[MACE-MPA-0 (machine-learned potential)] tetragonal FeCo2Ni in P4/mmm, #123: isotropic shear modulus μ (Hill approximation) = 78.94 GPa, E_VRH = 205.8 GPa, elastic stiffness c11 = 241.1 GPa, elastic stiffness c12 = 154.1 GPa, elastic stiffness c13 = 143.7 GPa, elastic stiffness c33 = 211.6 GPa
[PET-OMat-S (machine-learned potential)] YCrPd6 in P4/mmm (remark: not the ground state): isotropic shear modulus μ (Hill approximation) = 56.55 GPa, E_VRH = 147.6 GPa, elastic stiffness c11 = 176.6 GPa, elastic stiffness c12 = 102.5 GPa, elastic stiffness c13 = 101.6 GPa, elastic stiffness c33 = 170.5 GPa
[PET-MAD-S 1.6 (machine-learned potential)] L12 AgCu3 in Pm-3m, on the lattice of PdCu3: isotropic shear modulus μ (Hill approximation) = 52.48 GPa, E_VRH = 141.3 GPa, elastic stiffness c11 = 189.8 GPa, elastic stiffness c12 = 134.1 GPa, elastic stiffness c44 = 80.15 GPa, ν (Hill average) = 0.346
[EAM (force field)] tetragonal Ta4Pd in I4/m, #87: isotropic shear modulus μ (Hill approximation) = 60.03 GPa, E_VRH = 161.8 GPa, elastic stiffness c11 = 256.8 GPa, elastic stiffness c12 = 123.8 GPa, elastic stiffness c13 = 151.3 GPa, elastic stiffness c33 = 222.7 GPa
[PET-OMat-S (machine-learned potential)] orthorhombic BaSr4La in Amm2, #38: isotropic shear modulus μ (Hill approximation) = 4.79 GPa, E_VRH = 12.73 GPa, ν (Hill average) = 0.329, speed of sound (longitudinal, polycrystalline) = 2.378 km/s, transverse sound velocity vt of the polycrystalline aggregate = 1.202 km/s, elastic-constant Debye temperature TD = 107.3 K
[optB86b-vdW] CS2 in P42/mnm: isotropic shear modulus μ (Hill approximation) = 1.78 GPa, E_VRH = 4.86 GPa, elastic stiffness c11 = 6.54 GPa, elastic stiffness c12 = 6.12 GPa, elastic stiffness c13 = 5.04 GPa
[PET-OMat-S (machine-learned potential)] trigonal CuPt3Au3In3 in P3m1, #156: isotropic shear modulus μ (Hill approximation) = 21.09 GPa, E_VRH = 59.60 GPa, elastic stiffness c11 = 146.7 GPa, elastic stiffness c12 = 112.5 GPa, elastic stiffness c13 = 76.75 GPa, elastic stiffness c33 = 203.3 GPa
[MACE-MPA-0 (machine-learned potential)] trigonal Cs2NaVI6 in P-3m1, #164: isotropic shear modulus μ (Hill approximation) = 4.88 GPa, E_VRH = 12.16 GPa, elastic stiffness c11 = 18.15 GPa, elastic stiffness c12 = 6.18 GPa, elastic stiffness c13 = 1.55 GPa, elastic stiffness c33 = 17.34 GPa
[PET-OMat-S (machine-learned potential)] tetragonal Mg2Hf2Ti in I4/mmm, #139: isotropic shear modulus μ (Hill approximation) = 36.59 GPa, E_VRH = 92.33 GPa, elastic stiffness c11 = 147.2 GPa, elastic stiffness c12 = 20.83 GPa, elastic stiffness c13 = 42.69 GPa, elastic stiffness c33 = 84.48 GPa
[PET-OMat-S (machine-learned potential)] tetragonal Pd9Ni2Au in P4/mmm, #123: isotropic shear modulus μ (Hill approximation) = 44.73 GPa, E_VRH = 122.6 GPa, elastic stiffness c11 = 187.0 GPa, elastic stiffness c12 = 142.9 GPa, elastic stiffness c13 = 143.5 GPa, elastic stiffness c33 = 188.7 GPa
[rev-vdW-DF2] tetragonal Li2MoTe4 in I-42m, #121: isotropic shear modulus μ (Hill approximation) = 5.52 GPa, E_VRH = 14.47 GPa, elastic stiffness c11 = 27.57 GPa, elastic stiffness c12 = 3.27 GPa, elastic stiffness c13 = 9.00 GPa, elastic stiffness c33 = 17.53 GPa
[PET-OMAD-S (machine-learned potential)] monoclinic La4Al3Cd in C2/m, #12: isotropic shear modulus μ (Hill approximation) = 33.65 GPa, E_VRH = 83.65 GPa, ν (Hill average) = 0.243, speed of sound (longitudinal, polycrystalline) = 4.059 km/s, transverse sound velocity vt of the polycrystalline aggregate = 2.365 km/s, elastic-constant Debye temperature TD = 264.2 K